CsRbCdNiF₆ (F4̄3m), FM ordering by DFT (r2SCAN) → theoretical energy band gap 2.98 eV
ScAg5 (C2/m), +2% biaxial strain in the (010) plane by hybrid DFT (HSE06) → theoretical energy band gap 0.00 eV
RuFeP₄ (P2/m), biaxially strained by +2% in the (001) plane by hybrid DFT (HSE06) → theoretical energy band gap 0.99 eV
scheelite SrWO₄, ε = +3% along [110], all other strain components zero by hybrid DFT (HSE06) → theoretical energy band gap 6.06 eV
Ba₂Mg₂Sb₃ (C2/m), uniaxially strained by +1% along [001] by hybrid DFT (HSE06) → theoretical energy band gap 0.75 eV
Y₄Hf₃Zr₃O₁₈ (Cm) by hybrid DFT (HSE06) → theoretical energy band gap 4.49 eV
Si₃H₁₀Cl₂N₂O₄ (P1̄) by HSE06+D3(BJ) (remark: doubtful: the cell isn't fully relaxed) → theoretical energy band gap 6.29 eV
CdHgSeTe (R3m) by PBE0 → theoretical energy band gap 0.76 eV
CuNCO (Cm) by r2SCANh → theoretical energy band gap 3.41 eV
CoNi₂Ga (P4/mmm), biaxially strained by -3% in the (001) plane by hybrid DFT (HSE06) → theoretical energy band gap 0.00 eV
HfFePd₆ (P4/mmm), biaxially strained by -0.8% in the (001) plane by HSE12s → theoretical energy band gap 0.00 eV
Sc2Pd2Pb (P4/mbm), +3% biaxial strain in the (110) plane by DFT (PBEsol) → theoretical energy band gap 0.00 eV